LuZn12 (C2/m), In substituting for Zn (10-fold site), 1 in 24 | DFT (r2SCAN) | DOS within ~0.4 eV of E_F 0.200 states/eV per atom
akimotoite (magnesium metasilicate), Au_Si, 25% Au | DFT (PBEsol) | total magnetization of the cell 1 μB | maximum local spin moment 0.357 μB
Sn3SiO8 (P3) | DFT (PBEsol) | E_f -1.66 eV/atom
TaS2 (R-3m), Ga substituting for Ta, 1 in 8 | GAM | DOS within ~0.4 eV of E_F 0.413 states/eV per atom
Rb2PdI6 (rubidium hexaiodopalladate(IV)) (Fm-3m), (111) slab, 12.8 Å film | rev-vdW-DF2 | specific surface energy 0.16 J m-2
BaSrSeTe (R3m), (11-20) surface, 9.3 Å film | DFT (PBEsol) | electron affinity 2.43 eV
TaAs2 (C2/m), neutral As vacancy (6-fold site), 36-atom cell | hybrid DFT (HSE06) | calculated highest occupied to lowest unoccupied eigenvalue gap 0.000 eV
Pd4CuAl3 (P4/mmm), (110) surface, 10.7 Å film | r2SCAN+SOC (remark: doubtful) | DOS within ~0.2 eV of E_F 0.295 states/eV per atom